crystal & symmetry & case & method & remark & result \\
\hline
W (wolfram) & Im-3m, No. 229 & substitutional Cu on the W site at the maximum of the generalized stacking fault energy (GSFE) curve for 1/2[11-1] slip on the (112) plane & PBEsol on r2SCAN geometries & not checked against measurements; the reference site may not be converged & segregation energy at the site closest to the fault plane (negative = bound) -0.988 eV \\
InN (indium mononitride) & P63mc, No. 186 & C substituting for In at the I2 intrinsic stacking fault on (0001), charge +1 & PBEsol on r2SCAN geometries & not checked against measurements & dopant segregation energy at the site closest to the fault plane, taken from the side of the polar fault with the lower dopant energy, negative values meaning segregation is favored 0.275 eV; minimum segregation energy over sites near the planar fault, for the side of the polar fault on which the defect has the lower energy, negative if bound to the fault -0.002 eV \\
Ir & Fm-3m & As on Ir's site at the top of the slip by 1/6[11-2] on (111) & RPBE on r2SCAN geometries & not checked against measurements & segregation energy at the site closest to the fault plane (negative = bound) -0.403 eV \\
AlIr & Pm-3m, No. 221 & Zr substituting for Al at the (110) antiphase boundary, with a shift of 1/2[1-11], after sliding sideways from the ideal structure & PBEsol on r2SCAN geometries & not checked against measurements & segregation energy at the site closest to the fault plane (negative = bound) -0.619 eV \\
Os (osmium) & P63/mmc, No. 194 & Cd substituting for Os at the I2 intrinsic stacking fault on (0001) & RPBE on r2SCAN geometries & not checked against measurements; the reference site may not be converged & segregation energy at the site closest to the fault plane (negative = bound) -0.904 eV \\
ZnTe (zinc telluride) & F-43m, No. 216 & fluorine on a tellurium site at a coherent twin boundary (CTB) on (111), a rotation twin, charge +1 & r2SCAN & not checked against measurements & dopant segregation energy at the site closest to the fault plane, taken from the side of the polar fault with the lower dopant energy, negative values meaning segregation is favored -0.011 eV \\
SiC (carborundum) & F-43m, No. 216 & Pb_Si at the (111) intrinsic stacking fault, charge 0 & PBEsol on rescaled r2SCAN geometries (VASP) & not checked against measurements & segregation energy at the site closest to the fault plane (negative = bound) -0.006 eV; segregation energy at the lowest-energy site near the fault (negative = bound) -0.038 eV \\
RuAl (ruthenium monoaluminide) & Pm-3m, No. 221 & W substituting for Ru at the (110) antiphase boundary, with a shift of 1/2[1-11], after sliding sideways from the ideal structure & r2SCAN & not checked against measurements; the reference site may not be converged & segregation energy at the site closest to the fault plane (negative = bound) -0.289 eV \\
AlAs (aluminium arsenide) & F-43m, No. 216 & Ca substituting for Al at the (110) antiphase boundary, after sliding sideways from the ideal structure, charge -1 & HSE06 on r2SCAN geometries & not checked against measurements; the reference site may not be converged & segregation energy at the site closest to the fault plane (negative = bound) 0.195 eV; segregation energy at the lowest-energy site near the fault (negative = bound) -0.249 eV \\
Al_Si defect 0.6 Å beneath the Ni-terminated (100) surface of δ-Ni2Si & - & axes b < a < c & BEEF-vdW on rescaled rev-vdW-DF2 geometries & the same calculation in rev-vdW-DF2 missed its lab check on pure metals & solute segregation energy (zero at the corresponding site 3.5 Å deep, negative where this site is more stable) 0.21 eV \\
Ga in place of one Ir atom 0.6 Å below the Si-terminated IrSi(011) surface & - & axes b < a < c, Ga relaxes off the site & BEEF-vdW on rescaled rev-vdW-DF2 geometries & the same calculation in rev-vdW-DF2 missed its lab check on pure metals; reference state: a whole plane shifted sideways, so it may depend on the slab's size & solute segregation energy (zero at the corresponding site 3.5 Å deep, negative where this site is more stable) -0.67 eV \\
Ru (elemental ruthenium) & P63/mmc, No. 194 & substitutional W on the Ru site at the maximum of the generalized stacking fault energy (GSFE) curve for 1/3[-12-10] slip on the (10-10) plane & PBEsol on r2SCAN geometries & not checked against measurements; the reference site may not be converged & segregation energy at the site closest to the fault plane (negative = bound) -0.245 eV \\
GaN (gallium mononitride) & P63mc, No. 186 & Ga-site Zn at the (0001) ESF, charge -1 & r2SCAN & not checked against measurements & dopant segregation energy at the site closest to the fault plane, taken from the side of the polar fault with the lower dopant energy, negative values meaning segregation is favored 0.176 eV; minimum segregation energy over sites near the planar fault, for the side of the polar fault on which the defect has the lower energy, negative if bound to the fault 0.006 eV \\
GaAs & F-43m & Mg on Ga's site at the extrinsic stacking fault on (111), charge -1 & HSE06 on r2SCAN geometries (VASP) & not checked against measurements; uncertain by about 0.005 eV from the potential step across the fault & dopant segregation energy at the site closest to the fault plane, taken from the side of the polar fault with the lower dopant energy, negative values meaning segregation is favored -0.013 eV; minimum segregation energy over sites near the planar fault, for the side of the polar fault on which the defect has the lower energy, negative if bound to the fault -0.024 eV \\
NiAl (nickel monoaluminide) & Pm-3m, No. 221 & Mo substituting for Ni at the (112) antiphase boundary, with a shift of 1/2[11-1] & r2SCAN & not checked against measurements & segregation energy at the site closest to the fault plane (negative = bound) -0.487 eV \\
Ge (germanium) & P63/mmc, No. 194 & substitutional Bi on the Ge site at the I3 (T2) (0001) stacking fault, charge +1 & HSE06 on r2SCAN geometries (VASP) & not checked against measurements & segregation energy at the site closest to the fault plane (negative = bound) -0.003 eV \\